SrMgGa₂Al [I4̄m2, No. 119] | hybrid DFT (HSE06) | density of electronic states g(E) within roughly 0.2 eV on either side of the Fermi level: 0.223 states/eV per atom
Ir₄Cu₃ [R3, No. 146] | SCAN+rVV10 (remark: doubtful: the cell isn't fully relaxed) | density of electronic states g(E) within roughly 0.2 eV on either side of the Fermi level: 0.899 states/eV per atom
AlB₃N₃Sb [R3m, No. 160] | AM05 | density of electronic states g(E) within roughly 0.2 eV on either side of the Fermi level: 0.143 states/eV per atom
Hf₄ZnSnC₂ [P6̄m2, No. 187] | DFT (PBEsol) | density of electronic states g(E) within roughly 0.2 eV on either side of the Fermi level: 0.453 states/eV per atom | polycrystalline shear modulus in the Voigt-Reuss-Hill approximation: 86.53 GPa | isotropic Young's modulus in the Voigt–Reuss–Hill (VRH) scheme: 215.3 GPa | elastic constant C11: 282.4 GPa | elastic constant C12: 82.51 GPa | elastic constant C13: 73.74 GPa